DFT results

At the r²SCAN+D3(BJ)-ATM level, the (0 1 0) face of Rh$_{5}$Cu in C2/m, #12 (3.8 Å film) shows a N(E) within ~0.2 eV of E$_{F}$ of 1.898 states/eV per atom.
According to PBEsol, the (1 0 0) face of MgCo$_{2}$B$_{2}$ in I4/mmm, #139 (3.4 Å film) has a N(E) within ~0.2 eV of E$_{F}$ of 0.737 states/eV per atom.
At the BLYP level, a (110)-oriented film of NbRhAl$_{2}$ (about 8 Å thick (on the ordered crystal's own axes)) shows a N(E) within ~0.2 eV of E$_{F}$ of 0.629 states/eV per atom.
At the SOGGA level, TaRu$_{5}$Si$_{4}$ in P4/mmm, #123 (remark: doubtful) shows a N(E) within ~0.2 eV of E$_{F}$ of 0.334 states/eV per atom.
According to r²SCAN+D3(BJ)-ATM, the (010) surface of MgAg5Ga6 in C2/m (13.2 Å film) has a N(E) within ~0.2 eV of E$_{F}$ of 0.341 states/eV per atom.
At the r2SCAN level, a (110) film of Sc2CuS (about 10 Å thick (on the ordered crystal's own axes), with Al for the outermost Sc) shows a N(E) within ~0.2 eV of E$_{F}$ of 0.571 states/eV per atom.
According to BLYP, a (11-20) film of SrPdSb (about 9 Å thick (on the ordered crystal's own axes)) has a N(E) within ~0.2 eV of E$_{F}$ of 0.705 states/eV per atom.
According to MS-B86bl, a free-standing 2D crystal of V$_{3}$S$_{2}$ in I4/mmm, #139 (2 layers) has a N(E) within ~0.2 eV of E$_{F}$ of 0.602 states/eV per atom.